compound	space group	case	functional	remark	A_iso(¹¹⁵In) [MHz]	anisotropic ¹¹⁵In hyperfine interaction constant b (A∥ = a + 2b) [MHz]
InGaZnO4	P2/m	point defect F_i, Ga and Zn ordered in rows, charge +2, spin 3/2, about Cs symmetry, nucleus: In with 6 O at 2.14 to 2.25 Å, 7.38 Å from the atom with the most spin, mean of 2 alike	HSE06	the isotropic part lacks core polarization	-4.24	0.07
bixbyite In2O3	Ia-3	Au on In's site, charge +1, spin 1/2, on the In site with 6 O at a mean 2.18 Å, about Ci symmetry, nucleus: In with 6 O at 2.12 to 2.27 Å, 3.38 Å from the atom with the most spin, mean of 2 alike	PBEsol on HSE06 geometries	this charge is never the stable one; the isotropic part lacks core polarization	-40.2	1.40
zinc-blende InP	F-43m	Na on In's site, charge -1, spin 1/2, about C3v symmetry, nucleus: In with 4 P at 2.50 to 2.58 Å, 5.17 Å from the atom with the most spin, mean of 6 alike	r2SCAN on HSE06 geometries	the isotropic part lacks core polarization; in a test radical the isotropic part was over 25% off the all-electron value	-8.04	-0.27
diamond cubic Si	Fd-3m	In on Si's site next to interstitial Cr, charge +1, spin 2, about Cs symmetry, nucleus: In with 4 Si at 2.45 to 2.68 Å and 1 Cr at 2.61 Å, part of the defect, 2.61 Å from the atom with the most spin	DD-PBE0 on HSE06 geometries	rough, as it's sensitive to the k-mesh; the isotropic part lacks core polarization	-10.6	-9.63